crystal  symmetry  case  theory  mean atomic volume [Å³ per atom]
SnInNi₂  Ama2  at p = 4 GPa  PBEsol  15.4